Calculated properties

Within RPBE//rev-vdW-DF2, CHCHCCCH adsorbed on Si-terminated IrSi(011) (axes b < a < c) (remark: the same calculation in rev-vdW-DF2 missed its lab check) is found to have an E_f (vs. CH4(g), H2(g)) of 7.70 eV.
Within ωB97M-V without VV10//ωB97X-D3(BJ), gaseous SnH2Cl (name: chlorodihydridotin) is found to have a permanent dipole moment of 2.45 D.
Within transition-state theory on rev-vdW-DF2//r2SCAN+rVV10 (no better than guessing on published processes), the initial uptake of tricarbonyl(trimethylenemethane)ruthenium after the inhibitor butanethiol (100 Pa; a full layer wherever it stays) on disordered RuO2 layer on Ru(0001), with 3.8 OH per nm² (a model of ruthenium's native oxide) versus amorphous SiO2 with 4.1 OH per nm² (P_prec = 10 Pa) (remark: this method missed its lab check on sticking probabilities; first steps on ideal surfaces, not a film's selectivity; one patch of a glass that a learned potential made; the reference surface relaxed to a lower form; the slab has a lower form; this approach missed its lab check on selectivity; uptake on oxidised Ru may be too low) is found to have a log₁₀(r(oxidised Ru)/r(SiO2)), T = 150 °C of -14.0.
Within ωB97X-D3(BJ), the gas-phase silylation Ta((CH3)3CN)(N(CH3)2)3 + Si2H6 → Ta((CH3)3CN)(N(CH3)2)2(SiH3) + SiH3N(CH3)2 is found to have a r(Ta–Si) for the bond formed in the first product of 2.63 angstrom, a Mayer bond order of the first product's new tantalum–silicon bond of 0.94, a partial atomic charge (Hirshfeld) on Ta in product 1 of 0.56 e, a r_Si–N (new bond in product 2) of 1.72 angstrom, a Si–N Mayer bond order in the second product (new bond) of 1.11 and a Hirshfeld charge on Si in the second product of 0.34 e.
Within rev-vdW-DF2, the reaction cyclo[CH2CH2CHCHCH]* → CpH* + H* on Si-terminated C49-TiSi2(021) (axes a < c < b) (remark: not checked against measurements) is found to have a ΔEr (each adsorbed species calculated separately) of 0.08 eV.
the reaction of adsorbed SiN(CH3)2 with adsorbed H to give adsorbed HN(CH3)2 and adsorbed Si on the (100) surface of CoSi terminated by both Co and Si was studied in rev-vdW-DF2 (remark: the saddle is only one stage's, and another may be higher; DFT didn't follow the whole path), where its transition-state N–Si bond length for the bond being broken equals 1.85 angstrom, its transition-state N–H distance for the bond being formed equals 1.52 angstrom, its TS imaginary mode frequency with a frozen slab (absolute value) equals 877 cm⁻¹, its total net Bader charge of the adsorbed species in the TS geometry equals 0.24 e and its zero-point energy correction to the forward activation energy equals -0.07 eV.
Within DFT-HSE06, the H_i-V_N complex in sinoite (Si2N2O) (charge +1, spin 1/2, about C1 symmetry, nucleus: N with 3 Si at 1.70 to 1.73 Å, 3.17 Å from the atom with the most spin) (remark: this charge is never the stable one) is found to have a ¹⁴N isotropic hyperfine coupling constant of 17.1 MHz, a dipolar hyperfine coupling T of ¹⁴N (A∥ = A_iso + 2T) of 2.78 MHz, an e²Qq/h (¹⁴N) of -2.23 MHz, a ηQ of 0.24, a Voronoi spin population of the atom of 0.055 electrons and a s contribution to the site's PAW-sphere spin magnetisation of 0.006 electrons.
Within r2SCAN with half a core hole, an O atom (neighbours Ga at 1.89 Å (which has 4 O), In at 2.08 Å (4 O), In at 2.18 Å (5 O); 2.12 Å from the defect) at an O vacancy (charge +2; the missing O was bonded to 2 In and 1 Ga; nearest metals In at 2.2 Å, In at 2.4 Å, Ga at 2.8 Å, Ga at 3.1 Å and Ga at 3.4 Å) in In-Ga-O in the amorphous phase (In:Ga at. ratio 1:1) (1 eV line broadening, absolute energy scale set by the measured peak of ZnO) (remark: such values missed their lab check; a learned potential made the glass; includes a lasting rearrangement of the glass) is found to have a rising-edge energy at 0.25 Mb in the O K-edge absorption spectrum of 531.34 eV, an O K-edge XAS centroid (528–548 eV) of 538.58 eV, a location of the 1st of 6 maxima in the O K-edge absorption cross-section of 533.4 eV, an O K-edge XAS peak position (peak 2 of 6) of 535.2 eV, an O K-edge absorption peak energy (3rd of 6 peaks) of 537.3 eV and an O K-edge XAS peak position (4th of 6 peaks) of 540.2 eV.
Within r2SCAN+rVV10, the reaction SiH4(g) → SiH3* + H* (dissociative adsorption; SiH3 goes to the C atom and H to the Si atom) at the two atoms of one dimer (bare Si and bare C) on clean Si(001)-2×1 (2.36 nm² cell) is found to have a zero-point correction to Ea from the adsorbed state of 0.01 eV, a difference in zero-point energy between the transition state and the separated reactants of 0.04 eV, a ZPE contribution to the adsorption energy of the precursor state before reaction of 0.04 eV and a ZPE correction to the reaction energy, separated reactants → product of 0.07 eV.
Within RPBE, the interfacial hydrogen interstitial in coincidence-matched Al3Sc(111)/TiN(111) with the TiN slab terminated by Ti (one solute per 0.87 nm² of interface, lattice-matched at 1:4 surface cells with a 0° twist, mismatch strain of -3.4% and -3.4% taken up by TiN) (remark: not checked against measurements; an idealized interface, with no sites tried inside the TiN) is found to have a most negative segregation energy from an interstitial site in bulk Al3Sc (negative if segregation is favoured) of -1.29 eV.
Al occupying a Cu site at the coincidence-site-lattice Σ5 (310)[001] symmetric tilt boundary in θ-CuAl2 (0.91 nm² per antisite atom) was studied in RPBE (remark: not checked against measurements), where its energy change on moving the solute from a substitutional site in bulk CuAl2 to the most stable segregation site equals -0.01 eV.
O vacancy in the vicinity of the a-InGaZnO4/a-HfO2 interface (a-InGaZnO4 side, 5.2 Å from interface 2, local coordination 1 Ga + 2 In) was studied in TASK (remark: one site in one model; the glass itself may hold the carrier; includes a wider rearrangement of the stack; not converged with the cell's size; a lower structure may be missing; the same calculation in HSE06 missed its lab check), where its ε(+2/0) − E_VBM, a-InGaZnO4 equals 1.90 eV.